DFT results

hexagonal Sn2PbSi (space group P-6m2), -2% [0001] uniaxial strain
functional: DFT (r2SCAN)
remark: doubtful
density of states within about 0.2 eV of the Fermi level: 0.158 states/eV per atom

rhombohedral ordered GaAsS0.5Te2.5 (space group R3m)
functional: rVV10
density of states within about 0.2 eV of the Fermi level: 0.332 states/eV per atom

trigonal NbTiN (space group P31m), at the lattice parameters of NbVN
functional: DFT (r2SCAN)
density of states within about 0.2 eV of the Fermi level: 0.375 states/eV per atom

orthorhombic Pt2CuAl (space group Cmmm)
functional: SCAN
density of states within about 0.2 eV of the Fermi level: 0.289 states/eV per atom
mean Fermi velocity: 8.011 10⁵ m/s
energy relative to the I4/mmm structure: 49.22 meV/atom

Hf4O (space group Pm-3m)
functional: DFT (r2SCAN)
density of states within about 0.2 eV of the Fermi level: 0.645 states/eV per atom
Drude plasma energy (mean over directions): 4.576 eV
resistivity times mean free path, ρλ (mean over directions): 11.94 10⁻¹⁶ Ω m²

MoCo4Al3 (space group P4/mmm)
functional: r2SCAN+rVV10
density of states within about 0.2 eV of the Fermi level: 0.341 states/eV per atom
spin polarisation near the Fermi level: 77.44 %
largest spin moment on one atom: 0.912 μB

tetragonal ScZrTi2P2 (space group I4mm)
functional: DFT-PBEsol
density of states within about 0.2 eV of the Fermi level: 0.715 states/eV per atom
shear modulus (Hill average): 86.58 GPa
Young's modulus (Hill average): 216.1 GPa
elastic constant C11: 216.3 GPa
elastic constant C12: 125.2 GPa
elastic constant C13: 76.23 GPa

orthorhombic Hf2Nb2CN (space group Cmmm)
functional: optB88-vdW
density of states within about 0.2 eV of the Fermi level: 0.491 states/eV per atom